Simulation summary

At the DFT (PBE) level, RbTlBi₂O₄ (C2, No. 5) (+1% [100] uniaxial strain) (remark: doubtful) shows a cell parameter along the b axis of 10.02 Å, a lattice parameter c of 5.916 Å and a maximum distance from O to its first-shell neighbors of 2.311 Å.

At the DFT (PBE) level, AgCuS₂ (P2₁/c, No. 14) (remark: doubtful) shows a cell parameter along the b axis of 4.732 Å.